{"formula": "Rb2Cr2US6", "sg": "C2/m", "xc": "r2SCAN+rVV10", "absolute difference between majority- and minority-spin VBM energies [eV]": 1.36, "E_CBM(opposite spin) − E_CBM [eV]": 0.87}